Computed values

We ran PBE on GaVC2 [P3m1] and found that its volume is 12.5 Å³ per atom.
When ordered SnS$_{0.25}$Se$_{0.75}$ [P-1] is calculated with rVV10 (remark: doubtful: the k-mesh, or the interpolation on it, may be too coarse), the volume is 27.8 Å³ per atom.